Computed values

formula; case; theory; remark; result
Ir(C₂H₄)₂(acac)(a) → Ir(C₂H₄)₂(a) + acac(a) on iridium(111); acac: acetylacetonate; optB88-vdW//rev-vdW-DF2; "the same calculation in rev-vdW-DF2 missed its lab check; it probably has a faster way to split; DFT didn't follow the whole path"; "activation barrier from the adsorbed reactant 0.46 eV; energy of the transition state relative to the gas-phase reactant -2.02 eV"
loss of one N atom from adsorbed CH₂N to the surface, forming CH₂* and N*, on Si-terminated WSi₂(112) in the tetragonal phase; -; r2SCAN+rVV10//rev-vdW-DF2; "the same calculation in rev-vdW-DF2 missed its lab check; the surface itself rearranges"; activation barrier from the adsorbed reactant 1.06 eV